Computed values

Task: estimate the r²SCAN on r²SCAN+rVV10 geometries result for a free-standing (-111) film of 6 cation layers cut from monoclinic (P21/c) HfO2 (bare, doped with 1 Ce for Hf per 44 Å² cell, dopants in the outermost cation layer) (remark: not checked against measurements).
Answer: solution energy (taking up fluorite CeO2 and giving off monoclinic HfO2) -0.207 eV per Ce and ΔE_vac(doped) − ΔE_vac(undoped) with ΔE_vac taken as dopant-side face minus far face -0.50 eV